Computed values

formula	space group	functional	calculated band-gap energy [eV]
BaCu2RhF8	C2/m	HSE	0.00
Ru2MgY2	Immm	r²SCAN	0.00
LiZrCO7P	P21	HSE	6.28
In3Pd4Sc2	P-3m1	r²SCAN	0.00
PuMnKSe3	Cmcm	HSE	2.53
HgRb2GeO4	I-4	HSE	3.00
Cu3SrK2F12	R-3m	HSE	0.00
YPd2Ag	P4/mmm	r²SCAN	0.00